First-principles data

When gaseous iPr-fmd (name: the neutral radical of the N,N'-diisopropylformamidinato ligand) is calculated with CCSD(T)//ωB97X-D3(BJ), the EA (adiabatic) is 2.04 eV.

We ran B2GP-PLYP-D3(BJ)//ωB97X-D3(BJ) on gaseous CuI2 (name: copper diiodide) (remark: not checked against measurements; the double hybrid and the other functionals disagree) and found that its EA (adiabatic) is 5.05 eV.

When gaseous TiFCl (name: chlorofluorotitanium) is calculated with ωB97M-V//ωB97X-D3(BJ) (remark: not checked against measurements; a ground state's spin is unsure), the EA (adiabatic) is 1.23 eV and the vertical detachment energy of the anion is 1.30 eV.

When gaseous SnMe2(NH2)2 (name: diamidodimethyltin) is calculated with CCSD(T)//ωB97X-D3(BJ) (remark: not checked against measurements; the ion is at best metastable), the EA (adiabatic) is -0.33 eV and the vertical detachment energy of the anion is 0.81 eV.

We ran ωB97M-V//ωB97X-D3(BJ) on gaseous NbI5 (name: niobium pentaiodide) (remark: not checked against measurements; far from the other functionals) and found that its EA (adiabatic) is 3.86 eV.

When gaseous ZnMe(OAc) (name: (acetato)(methyl)zinc) is calculated with B2GP-PLYP-D3(BJ)//ωB97X-D3(BJ) (remark: not checked against measurements; the ion is at best metastable), the EA (adiabatic) is -0.05 eV and the vertical detachment energy of the anion is 1.02 eV.

When gaseous H2CN (name: methaniminyl radical) is calculated with ωB97M-V//ωB97X-D3(BJ), the EA (adiabatic) is 0.49 eV.

We ran PBE0-D3(BJ)//ωB97X-D3(BJ) on gaseous CF3COOH (name: trifluoroacetic acid) (remark: this method's mean absolute error is over its lab check's limit; the ion is at best metastable) and found that its EA (adiabatic) is 0.02 eV.

We ran CCSD(T)//ωB97X-D3(BJ) on gaseous Mo(O)H (name: hydridooxomolybdenum) (remark: not checked against measurements; a ground state's spin is unsure) and found that its EA (adiabatic) is 1.19 eV and its vertical detachment energy of the anion is 1.22 eV.

When gaseous MgCp(NHMe) (name: (cyclopentadienyl)(methylamido)magnesium) is calculated with PBE0-D3(BJ)//ωB97X-D3(BJ) (remark: not checked against measurements; the ion is at best metastable), the EA (adiabatic) is 0.10 eV and the vertical detachment energy of the anion is 0.68 eV.

We ran PBE0-D3(BJ)//ωB97X-D3(BJ) on gaseous SeOCl2 (name: dichlorooxoselenium) (remark: this method's mean absolute error is over its lab check's limit) and found that its EA (adiabatic) is 2.86 eV.

We ran r²SCAN-D4//ωB97X-D3(BJ) on gaseous C2H5 (name: ethyl radical) (remark: this method's mean absolute error is over its lab check's limit; more diffuse functions might bind the anion more; the ion is at best metastable) and found that its EA (adiabatic) is -0.44 eV.

We ran CCSD(T)//ωB97X-D3(BJ) on gaseous As4 (name: tetraarsenic) (remark: not checked against measurements) and found that its EA (adiabatic) is 0.46 eV and its vertical detachment energy of the anion is 1.25 eV.

We ran ωB97M-V//ωB97X-D3(BJ) on gaseous SiH3(StBu) (name: (tert-butanethiolato)silane) (remark: not checked against measurements; the ion is at best metastable) and found that its EA (adiabatic) is -0.61 eV and its vertical detachment energy of the anion is 1.04 eV.

When gaseous SiMeF (name: fluoro(methyl)silicon) is calculated with PBE0-D3(BJ)//ωB97X-D3(BJ) (remark: this method's mean absolute error is over its lab check's limit), the EA (adiabatic) is 0.51 eV.

When gaseous ZrFCl2 (name: dichlorofluorozirconium) is calculated with ωB97M-V//ωB97X-D3(BJ) (remark: not checked against measurements; a ground state's spin is unsure), the EA (adiabatic) is 1.30 eV and the vertical detachment energy of the anion is 1.37 eV.